First-principles data

r2SCAN+rVV10 predicts that monoclinic Ti2MnSe4S2 [C2/m] has a mean density of states in a window of roughly ±0.4 eV centred on E_F of 0.243 states/eV per atom, an electron spin polarization in an energy window around E_F of 30.20 %, a maximum spin magnetic moment on a single atom of 3.178 μ_B and a mixing enthalpy with respect to C2/m Ti2MnSe6 and C2/m Ti2MnS6 of -1.666 meV atom⁻¹.

r2SCAN+SOC predicts that TaIr3 [R-3m] has a mean density of states in a window of roughly ±0.4 eV centred on E_F of 0.380 states/eV per atom.

PBEsol gives substitutional Nb on the Ti site (NbTi) in cubic TiCo2Ga [Fm-3m] (1 in 8) a mean density of states in a window of roughly ±0.4 eV centred on E_F of 0.574 states/eV per atom, an electron spin polarization in an energy window around E_F of 40.30 %, a total spin magnetic moment of the cell of 8.932 μ_B and a maximum spin magnetic moment on a single atom of 0.647 μ_B.

HSE06 predicts that InBi [I4/m] has a mean density of states in a window of roughly ±0.4 eV centred on E_F of 0.463 states/eV per atom.

r2SCAN+SOC predicts that a neutral Rh monovacancy (VRh) in cubic La4Rh3 [I-43d] (28-atom cell) (remark: doubtful: the average over energy may be far from the value at the Fermi level itself, and can even change the other way) has a mean density of states in a window of roughly ±0.4 eV centred on E_F of 0.610 states/eV per atom.

rVV10 gives a neutral Te-on-Nb antisite in 2H-NbTe2 [P63/mmc] (24-atom cell) a mean density of states in a window of roughly ±0.4 eV centred on E_F of 0.673 states/eV per atom.

rSCAN gives Ba4Sb3 [I-43d] a mean density of states in a window of roughly ±0.4 eV centred on E_F of 0.949 states/eV per atom.

PBEsol gives a neutral C vacancy in Fe3ZnC [Pm-3m] (35-atom cell) a mean density of states in a window of roughly ±0.4 eV centred on E_F of 0.813 states/eV per atom, an electron spin polarization in an energy window around E_F of -51.66 %, a total spin magnetic moment of the cell of 32.47 μ_B and a maximum spin magnetic moment on a single atom of 1.911 μ_B.

vdW-DF2 predicts that substitutional In on the Sb site (InSb) (site 2 of 3) in triclinic GeSb3Se6 [P1] (1 in 9) (remark: doubtful: the cells may differ in a second way, such as a distortion that only some of them made, so their differences needn't come from the stated change) has a mean density of states in a window of roughly ±0.4 eV centred on E_F of 0.332 states/eV per atom.

PBEsol predicts that substitutional Zn on the Ag site (ZnAg) in tetragonal Mg4RhAg [P4/mmm] (1 in 4) (remark: doubtful) has a mean density of states in a window of roughly ±0.4 eV centred on E_F of 0.329 states/eV per atom.

PBEsol gives neutral antisite W on the Mo sublattice (WMo) (14-fold site) in tetragonal Ta3WMo2N4 [P4mm] (40-atom cell) a mean density of states in a window of roughly ±0.4 eV centred on E_F of 0.335 states/eV per atom.

PBEsol gives a neutral H interstitial defect (H_i) in tetragonal PdZn8 [I4/mmm] (27-atom cell) a mean density of states in a window of roughly ±0.4 eV centred on E_F of 0.269 states/eV per atom.

r2SCAN predicts that substitutional B on the N site (BN) (site 2 of 5) in orthorhombic ordered Zr0.375Ti0.625N [F222] (1 in 16) has a mean density of states in a window of roughly ±0.4 eV centred on E_F of 0.404 states/eV per atom.

r2SCAN+SOC gives a neutral Sr monovacancy (VSr) (next to 4 Pd, 6 Sr and 3 Zn) in orthorhombic Sr4PdZn3 [Pmm2] (32-atom cell) a mean density of states in a window of roughly ±0.4 eV centred on E_F of 0.644 states/eV per atom.

optB88-vdW gives BaW4O12 [Im-3m] a mean density of states in a window of roughly ±0.4 eV centred on E_F of 0.168 states/eV per atom.

optB88-vdW gives tetragonal Ba2IrPt3Ge4 [P-4m2] a mean density of states in a window of roughly ±0.4 eV centred on E_F of 0.577 states/eV per atom.

rMS-RPBEl predicts that neutral antisite In on the Au sublattice (InAu) (5-fold site) in tetragonal Ca2Au3InAl4 [P-4m2] (30-atom cell) has a mean density of states in a window of roughly ±0.4 eV centred on E_F of 0.394 states/eV per atom.

r2SCAN+SOC predicts that Cd substituting for Tl in Li2Tl [Cmcm] (1 in 12) has a mean density of states in a window of roughly ±0.4 eV centred on E_F of 0.280 states/eV per atom.

HSE12 predicts that neutral antisite Zn on the Ni sublattice (ZnNi) in cubic ScNi4Zn [F-43m] (24-atom cell) has a mean density of states in a window of roughly ±0.4 eV centred on E_F of 0.342 states/eV per atom.

HISS predicts that Bi substituting for Sn (site 6 of 7) in Sn7Ge2Si5 [Imm2] (1 in 14) has a mean density of states in a window of roughly ±0.4 eV centred on E_F of 0.172 states/eV per atom.

r2SCAN+D3(BJ) gives Cu2STe [P4mm] a mean density of states in a window of roughly ±0.4 eV centred on E_F of 0.586 states/eV per atom.

r2SCAN+rVV10 gives substitutional vanadium on the Hf site in orthorhombic HfCrSi [Pnma] (1 in 8) a mean density of states in a window of roughly ±0.4 eV centred on E_F of 0.618 states/eV per atom.

HSE06 gives substitutional Ti on the Hf site (TiHf) (8-fold site) in hexagonal Hf5Ir3 [P6_3/mcm] (1 in 20) a mean density of states in a window of roughly ±0.4 eV centred on E_F of 0.705 states/eV per atom.

r2SCAN predicts that orthorhombic Sr2Bi3 [Pnna] has a mean density of states in a window of roughly ±0.4 eV centred on E_F of 0.310 states/eV per atom.